Simulation summary

| Compound | Case | Method | Remark | Result |
|---|---|---|---|---|
| Pca2_1 ZrO2 (010) slab in vacuum (8 cation layers) | polar axis c, with 2 × (O replaced by 2 F) on each face per 27 Å² cell | r2SCAN on r2SCAN+rVV10 geometries | not checked against measurements | surface energy (mean of both faces, relative to the crystal and free HF and H2O at 0 K) -1.25 J m-2; formation energy relative to bulk monoclinic P21/c and gas-phase HF and H2O at 0 K -211.3 meV per cation; parent bulk phase energy with the monoclinic (P21/c) bulk set to zero 50.0 meV per cation; ΔE_rxn per O exchanged for 2 F (clean-slab reference, HF consumed, H2O formed, negative if favored) -2.603 eV; magnitude of the vacuum-level step across the film 0.00 eV |
| a free-standing (112) film of 8 cation layers cut from tetragonal (P42/nmc) HfO2 | indexed on a 3.6 × 3.6 × 5.2 Å cell, 1×2 cell, bare | r2SCAN+rVV10 | not checked against measurements; it may have no barrier to the lower form; only metastable | surface energy (mean of both faces) 2.08 J m-2; E − E(bulk monoclinic P21/c) 716.6 meV per cation; E_rel with respect to the lowest minimum located for this film 83 meV per cation; magnitude of the vacuum-level step across the film 0.00 eV |
| Pca2_1 Hf0.5Zr0.5O2 (111) slab in vacuum (5 cation layers) | polar axis c, Hf and Zr in alternate planes, with 2 H2O taken up on each face and 1 × (H⁺ taken off on the positive face and H⁺ added on the negative face) per 45 Å² cell | LDA on r2SCAN+rVV10 geometries | not checked against measurements | surface energy (mean of both faces, relative to the crystal and free H2O at 0 K) 0.22 J m-2; E_rel w.r.t. monoclinic P21/c bulk and H2O(g) at 0 K 106.3 meV per cation; parent bulk phase energy with the monoclinic (P21/c) bulk set to zero 43.3 meV per cation; change in total energy per cell when the adsorbate-free film takes up H2O (negative if stabilizing) -7.750 eV |